A Zn atom (bonded to 4 O; 2.72 Å from the defect) at an O vacancy holding two H (charge +2; as one H on metal and a hydroxyl; the missing O was bonded to 4 Zn; nearest metals Zn at 1.9 Å, Zn at 2.0 Å, Zn at 2.2 Å, Zn at 2.4 Å and Zn at 2.7 Å) in amorphous In-Zn-O with In:Zn = 1:5 was studied in LAK on r2SCAN geometries (remark: such values missed their lab check; a learned potential made the glass), where its quadrupole coupling C_Q of ⁶⁷Zn equals 9.7 MHz.
A Zn atom (bonded to 4 O; 3.83 Å from the defect) at interstitial H (charge -1; as a hydroxyl; nearest metals Ga at 2.4 Å, Zn at 2.6 Å, Zn at 2.7 Å, Zn at 2.8 Å and Zn at 2.8 Å) in amorphous Ga-Zn-O with Ga:Zn = 1:5 was studied in r²SCAN (remark: such values missed their lab check; a learned potential made the glass; metals trap two of the electrons, and in HSE06 such forms are almost never as stable as charge +1; includes a lasting rearrangement of the glass), where its quadrupole coupling C_Q of ⁶⁷Zn equals 17.8 MHz and its field-gradient asymmetry η equals 0.88.